1. SnSi2CGe2 (I-4m2): PET-OMAD-S (machine-learned potential) lowest optical phonon at the zone centre (negative if imaginary) 63.45 cm⁻¹
2. Ta2WMo2 (Fmmm): PET-OMAD-S (machine-learned potential) lowest optical phonon at the zone centre (negative if imaginary) 65.37 cm⁻¹
3. NiClI (R3m): PET-OMat-S+D3(BJ) (machine-learned potential) lowest optical phonon at the zone centre (negative if imaginary) 111.1 cm⁻¹
4. RuNiGeSi (P2<sub>1</sub>): DFT-PBEsol lowest optical phonon at the zone centre (negative if imaginary) 112.5 cm⁻¹